First-principles data

Crystal  Space group  Case  Functional  Remark  Result
OSG (SiCOH) with one methyl group per Si atom (modeled as Si₂₂C₂₂O₃₃H₆₆)  -  reaction Si-O + NH3 → Si-NH2 + H-O of one molecule with one Si-O bond, at one 1.63 Å bond picked as typical, with the attacked Si bonded to 3 O and 1 C, and the leaving O to 2 Si at an angle of 133° to the bond  r2SCAN+rVV10  this method missed its lab check on reaction energies; the glass is a bond-switching model  ΔEr with respect to the isolated gas molecule and the empty glass host (exothermic if < 0) 0.57 eV
rock-salt MgO with 4 Be for Mg in 16 formula units  -  one quasi-random cell, (001) film clamped to the lattice of NbN, space group P1, pseudocubic axes a ≤ b  DFT (LDA)  not checked against measurements; the rock-salt cell is far from its ideal form; includes local shifts around the defects  mean Mg polar displacement along the a axis 0.103 Å; average polar displacement of Mg along b 0.062 Å; avg. Mg polar shift ∥ c 0.008 Å; ionic polarization P_ion (nominal charges) 27.0 μC/cm2
Si dangling bond (two O neighbors and one Si neighbor) near the interface between SiO₂ and Si₀.₇₅Ge₀.₂₅(110) pseudomorphically strained to Si  -  1.4 Å into the amorphous SiO2 from interface 1, total charge +1, reaction: Si-H + H on an anion → bare Si + H2  r2SCAN + harmonic transition-state theory  one path at one site in one model; only H's modes are counted; no tunnelling; the same calculation in HSE06 missed its lab check  forward-rate isotope ratio, H over D, at T = 125 °C 3.9; forward-rate isotope ratio, H over D, at T = 400 °C 2.4; KIE (kH/kD) of the reverse reaction at 125 °C 2.0; KIE (kH/kD) of the reverse reaction at 400 °C 1.9
SrTiO₃ (perovskite, 8 f.u. cell, 1 C in place of Ti)  -  stress-free, space group P1, pseudocubic axes a ≤ b ≤ c, single domain at 0 K and fixed strain  DFT-PBEsol  the same calculation in r2SCAN+rVV10 missed its lab check; the cell is polar, so this may be a frozen ferroelectric's response; omits the quantum motion that keeps real SrTiO3 non-polar  lowest principal value of the static dielectric constant κ 75.1; intermediate principal component of the diagonalized static dielectric tensor 105; largest principal zero-frequency dielectric constant 152
w-Zn₀.₆₇Mg₀.₃₃O with 4.17% Zr and 4.17% compensating vacancies on the cation sublattice  -  stress-free, one quasi-random Zn28Mg16Zr2O48 cell, single domain  r2SCAN+rVV10  -  e33^clamped-ion -0.36 C/m2; internal-strain contribution to the piezoelectric constant e33 2.15 C/m2; clamped-ion elastic constant C33 272 GPa
SiCl* + * → Cl* + Si* on Mo(110), with * a surface site  -  -  RPBE//rev-vdW-DF2  the saddle is mainly another motion than the bond's breaking  energy barrier for the surface reaction from the adsorbed initial state 0.51 eV
dimerized Si(100) slab (2×1 reconstruction, one terminal H per dimer atom)  -  band of the antisymmetric deformation of CH3 bonded to C (2 modes per cell) at the reacting site after the step Si-H* + Hf(NEtMe)4 → Si-NEtMe* + HfH(NEtMe)3, 1.2 nm² cell  r2SCAN+rVV10  the product may have lower forms  contribution of the assigned motion to the band 74 %
the gas-phase dissociative electron attachment e⁻ + HfCl3(NMe2) → HfCl3 + NMe2⁻  -  -  ωB97M-V//ωB97X-D3(BJ)  not checked against measurements  thermochemical threshold at 0 K 3.74 eV
InGaZnO₄ (amorphous, quench rate = 3 K/ps)  -  Ga atom (bonded to 5 O; 3.45 Å from the defect) at an O vacancy (charge 0; the missing O was bonded to 3 In and 1 Zn; nearest metals Zn at 1.7 Å, In at 1.8 Å, In at 2.6 Å, In at 3.1 Å and In at 3.3 Å)  DFT-r2SCAN  such values missed their lab check; a learned potential made the glass  ⁷¹Ga quadrupolar coupling constant C_Q 17.4 MHz; electric field gradient asymmetry parameter 0.29
La_Hf–V_O defect pair at a 90° head-to-tail domain wall on the (011) plane of ferroelectric HfO₂ (Pca21)  -  a twin that exchanges b and c, by the operation (a,c,b), charge +1, defect at (0.5, 0, 0.5) and (0.25, -0.25, 0.75) of the non-polar parent's cell, 3-fold O site, one defect per 74 Å² of wall, wall moving with oxygen staying in its cation tetrahedron  r2SCAN on r2SCAN+rVV10 geometries  not checked against measurements  total barrier to moving the same area of domain wall with no defect present 0.064 eV
cyclo[CCH(O)CHCHCH] adsorbed on Ru(10-15)  -  -  r2SCAN+rVV10//rev-vdW-DF2  the same calculation in rev-vdW-DF2 missed its lab check  reaction energy to form it from the gases H₂O, CH₄ and H₂ 5.00 eV
porous organosilicate glass (SiCOH) with two methyl groups to three Si (modelled as Si27C18O45H54)  -  reaction Si-CH3 + HF → Si-F + CH4 of one molecule with one Si-CH3 bond, at one 1.84 Å bond picked for a low transition state, with the attacked Si bonded to O at 1.62, O at 1.62, O at 1.63 and C at 1.84 Å, and the leaving C to H at 1.09, H at 1.09, H at 1.10 and Si at 1.84 Å at angles of 110°, 111° and 111° to the bond  rev-vdW-DF2 on r2SCAN+rVV10 geometries  the same calculation in r2SCAN+rVV10 missed its lab check on reaction energies; the glass is a bond-switching model  energy of reaction (referenced to the free gas and pristine glass, with the byproduct desorbed to the gas phase, negative when favorable) -1.48 eV
amorphous In-Ga-Zn-O (In:Ga:Zn = 2:1:3)  -  Ga atom (bonded to 4 O; to 5 O without the defect; 3.83 Å from the defect) at interstitial H (charge -1; as a hydroxyl; nearest metals Zn at 2.5 Å, Zn at 2.5 Å, Zn at 2.6 Å, In at 2.7 Å and In at 2.7 Å)  DFT-r2SCAN  such values missed their lab check; a learned potential made the glass; metals trap two of the electrons, and in HSE06 such forms are almost never as stable as charge +1; includes a lasting rearrangement of the glass  ⁷¹Ga quadrupolar coupling constant C_Q -23.2 MHz; electric field gradient asymmetry parameter 0.81
the gas-phase reaction Te(NEtMe)2 → Te(NEtMe) + NEtMe  -  -  CCSD(T)//PBE0-D3(BJ)  not checked against measurements  bond dissociation enthalpy, ΔH_298 180.7 kJ/mol
Ce-doped Pca21 ZrO₂, 6.25% of cation sites, with (010)-layered dopants occupying adjacent cation planes in sequence  -  stress-free, Zr30Ce2O64 cell  DFT-r2SCAN  not checked against measurements  BH 202 GPa; shear modulus (Voigt–Reuss–Hill average) 102 GPa
gas-phase dissociative electron attachment e⁻ + Nb(vinyl)Cl4 → Nb(vinyl)Cl3⁻ + Cl  -  -  B2GP-PLYP-D3(BJ)//ωB97X-D3(BJ)  not checked against measurements  thermochemical threshold at 0 K 1.10 eV
HF on the (0001) face of β-Si₃N₄ with surface densities of 6.0 nm⁻² Cl and 6.0 nm⁻² NH  -  coverage 0.67 per nm², intact  r2SCAN+rVV10  at best metastable, as a reacted form is lower in r2SCAN+rVV10  adsorbate charge state from Bader charge analysis (net charge, electron gain negative) -0.03 e; vacuum level shift upon adsorption 0.25 eV
bare α-Al2O3(0001)  -  C atom (bonded to 3 H and Al, and to Al of the surface; one of 2 alike) of intact adsorbed AlMe2(OiPr), coverage 0.73 per nm²  HSE06 ΔSCF on r2SCAN+rVV10 geometries  not checked against measurements; at best metastable, as a reacted form is lower  C 1s binding energy shift relative to C bonded to 3 H and Al in gas-phase AlMe2(OiPr) -0.04 eV
gas-phase reaction As(OH) → As + OH  -  -  ωB97M-V//PBE0-D3(BJ)  not checked against measurements  bond dissociation enthalpy, ΔH_298 316.4 kJ/mol; ΔG (298 K, 1 bar) 286 kJ/mol; ΔG (500 K, 1 bar) 265 kJ/mol; ΔG (700 K, 1 bar) 243 kJ/mol
the gas-phase dissociative ionization e⁻ + MoCl2Br → MoCl2⁺ + Br + 2 e⁻  -  -  B2GP-PLYP-D3(BJ)//ωB97X-D3(BJ)  not checked against measurements  thermochemical threshold at 0 K 11.98 eV
Ir(111) slab with a p(2×2) array of O adatoms in threefold fcc positions (¼ monolayer)  -  surface Ir atom (bonded to O and 9 Ir, and to Zn of the adsorbate; 1.2 Å below the adsorbate-free surface's top heavy atom; one of 3 alike) beside reacted ZnEt2 (split into C2H5Zn (on Ir) and C2H5 (on Ir)), coverage 0.98 per nm²  RPBE ΔSCF on r2SCAN+rVV10 geometries  its lab check passed, but had no case like this; other products may be lower  Ir 4f7/2 core-electron binding energy (CEBE) from EF on a scale anchored to one measured line 60.65 eV; ΔEB(Ir 4f7/2) relative to the substrate line -0.16 eV
addition of H⁺ and Cl⁻ to neutral [VO₂Cl(H₂O)₃] in water to form [VOCl₂(OH)(H₂O)₂] with elimination of H₂O  -  -  ωB97M-V/SMD//B3LYP-D4 with 12 explicit outer waters  not checked against measurements, and ωB97M-V/SMD's mean absolute error on binding constants is 1.8 log units; a species may have a lower form  decimal logarithm of the equilibrium constant K at 25 °C -2.8; ΔG° of reaction at 25 °C 16.0 kJ/mol
amorphous In-Ga-Zn-O (In:Ga:Zn = 1:4:1)  -  O atom (bonded to 1 In and 2 Ga at 1.86 to 2.06 Å), defect-free, quenched sample 2  DFT-r2SCAN  such values missed their lab check; a learned potential made the glass  ¹⁷O C_Q 5.76 MHz; electric field gradient asymmetry parameter 0.59
amorphous In-Zn oxide (In:Zn = 1:2)  -  O atom (bonded to 3 In and 1 Zn; 2.56 Å from the defect) at interstitial H (charge -1; as H on metal; nearest metals Zn at 1.6 Å, In at 2.3 Å, In at 2.5 Å, Zn at 2.8 Å and In at 3.1 Å)  DFT-r2SCAN  not checked against measurements; a learned potential made the glass; the structure isn't a minimum in HSE06; usually not the lowest form at this charge; includes a lasting rearrangement of the glass; without the cell's charged background, about 0.2 eV higher per unit of positive charge; with the core hole its sign may differ  O 1s binding energy shift without final-state effects, relative to the O average in the defect-free film -0.09 eV; defect-induced initial-state shift in the O 1s binding energy of the same atom 0.10 eV
a-HfO₂ with a surface OH coverage of 6.7 per nm²  -  reaction FC6H4NH2 → FC6H4NH2* (which only swaps a proton with the surface), 1.19 nm² cell  optB88-vdW//r2SCAN+rVV10  r2SCAN+rVV10 missed its lab check on barriers; a lower path may exist; one patch of a glass that a learned potential made; the saddle may be that of another motion; the step only swaps a proton, and leaves the molecule whole  Ea from the adsorbed state 1.19 eV; TS energy relative to separated reactants -0.24 eV
I-adsorbed Al(110) (θ = 8.9 I/nm², initially adsorbate-free surface)  -  0.90 nm² cell  r2SCAN+rVV10  a rebuilt layer, which a real surface needn't reach; this method missed its lab check on level shifts  work function Φ 5.36 eV; Δφ vs. the unmodified surface 1.18 eV
gaseous TaBr  -  name: tantalum monobromide  B2GP-PLYP-D3(BJ)//ωB97X-D3(BJ)  not checked against measurements; spin-contaminated  anion vertical detachment energy 1.50 eV
gas-phase protolysis Ru(dmpd)2 + HCOOH → Ru(HCOO)(dmpd) + Hdmpd  -  Hdmpd: 2,4-dimethyl-1,3-pentadiene, dmpd: 2,4-dimethylpentadienyl  ωB97X-D3(BJ)  -  activation entropy at 298 K and 1 bar relative to the separated reactants on the singlet surface -176.0 J/(mol K); zero-point energy correction to the activation enthalpy from separated reactants (singlet pathway) -9.1 kJ/mol
hexagonal Mg₃Pt  P6₃/mmc, no. 194  r2SCAN structure  DFT-HSE06  -  ρ₀λ product along a (constant mean free path approximation) 11.1 ×10⁻¹⁶ Ω m²; ρλ along the c axis at constant λ 10.4 ×10⁻¹⁶ Ω m²; ρ×λ figure of merit (constant mean free path, from the isotropic average of the conductivity tensor) 10.9 ×10⁻¹⁶ Ω m²
gaseous WHF2  -  name: difluorohydridotungsten  ωB97M-V//ωB97X-D3(BJ)  a ground state's spin is unsure  positive-ion energy change on relaxing from the neutral's geometry -0.53 eV; anion energy change on optimisation from the neutral molecule's geometry -0.16 eV
GaN  -  B on the Ga site complexed with B on the Ga site, charge +1, spin 1/2, about C1 symmetry, nucleus: Ga with 4 N at 1.94 to 2.00 Å, 3.26 Å from the atom with the most spin  DFT-HSE06  -  ⁶⁹Ga quadrupole coupling constant 7.42 MHz; asymmetry parameter η 0.75; site spin magnetisation (Voronoi-cell integration) -0.002 electrons; s-orbital spin population in the atom's PAW sphere -0.001 electrons; PAW-sphere p spin population of the atom -0.001 electrons
hexagonal Pd₂Ge  -  r2SCAN structure  HSE06 + Boltzmann transport with a constant mean free path  not checked against measurements  transverse orbital magnetoresistance Δρ/ρ at Bλ = 100 T nm (averaged over three axes) 2.3 %; transverse orbital magnetoresistance Δρ/ρ at Bλ = 1000 T nm (averaged over three axes) 53 %; orbital Δρ/ρ (B ∥ I, three-axis average, Bℓ = 100 T nm) 0.71 %; orbital Δρ/ρ (B ∥ I, three-axis average, Bℓ = 1000 T nm) 13 %